Crystal	Space group	System	Theory	Result
W4Se5Te3	Pm	-	r²SCAN+D3(BJ)	density 9.304 g/cc; average nearest-neighbour interatomic distance 2.576 Å; lattice constant a 5.855 Å; cell length b 3.386 Å; c 13.62 Å; ∠(a, c) of the conventional cell 90.84 degrees
Co2Ag2As	Cccm	-	GGA-PBE	lattice constant a 7.159 Å; cell length b 8.196 Å; c 5.115 Å
Ba3Al2Sn2 intermetallic	Immm	-	r²SCAN	ΔHf -0.64 eV/atom
W4FeNiB4 (tungsten iron nickel boride)	C2/m	-1.5% isotropic strain within the (100) plane	GGA-PBEsol	lattice constant a 8.462 Å; cell length b 3.118 Å; c 8.266 Å; density 14.88 g/cc; average nearest-neighbour interatomic distance 2.076 Å; shortest Ni nearest-neighbour distance 2.071 Å